Calculated properties

hydroxylated α-Al2O3(0001) (15.3 bridging OH/nm²), surface Al atom (bonded to 5 O, and to N of the adsorbate; 0.9 Å below the adsorbate-free surface's top heavy atom) beside the adsorbed product of the step OH* + aniline → NHPh* + H2O, θ = 0.73 nm⁻² / PBEsol ΔSCF on r2SCAN+rVV10 geometries (remark: the product may have lower forms) / binding energy offset of the aluminum 2p3/2 photoemission peak from the substrate's own peak -0.29 eV